Computed values

crystal & case & theory & remark & result \\
\hline
a-SiO2 with a free-OH surface coverage of 1.4 groups/nm² & etch step (*O)3Si(OH) + HF(g) + NH3(g) → (*O)2SiF(OH) + *OH + NH3(g) (HF breaking the Si-O back bond, with NH3 as the proton's relay), reaction site: Si, initial bonds to O: 1.62, 1.63, 1.65 and 1.66 Å, bond broken: 1.66 Å, cell area: 1.45 nm² & HSE06-D3(BJ)//r2SCAN+rVV10 with a ωB97M-V cluster correction & r2SCAN+rVV10 missed its lab check on barriers; a higher saddle may lie on the way; one patch of a glass that a learned potential made; one site of one small amorphous model; the saddle covers only a later part of the step; the saddle covers only part of the step; the saddle may be that of another motion; the surface is metastable, as it has a lower form & reverse activation energy relative to the adsorbed products 1.27 eV \\
Si(100)-(2×1):Cl with one Cl on each dimer atom & etch step Cl(g) → Cl (on its neighbour Si), with none of the surface's bonds parted (the first reaction of Cl• near the Si-Si back bond of (*O)(*Si)(*SiCl)SiCl; O inserted in one of its back bonds), lateral cell area of 1.18 nm² & r2SCAN+rVV10 & this method missed its lab check on barriers; a structure isn't fully relaxed; another bond may react more easily; its electronic state is in doubt; semilocal DFT tends to lower or remove radicals' barriers; the etchant has already bound at the start; the path was followed in a higher electronic state; the saddle covers only part of the step; the saddle may be that of another motion & activation energy of the reverse reaction 0.12 eV \\
β-Si3N4(0001) surface with 6.0 NH2/nm² and 6.0 NH/nm² & reaction N-H* + VCl4 → N-VCl3* + HCl (first ligand exchange), 1.50 nm² slab cell & RPBE//r2SCAN+rVV10 & r2SCAN+rVV10 missed its lab check on barriers; a lower path may exist; other bonds change too & reverse activation energy from the adsorbed products 1.23 eV \\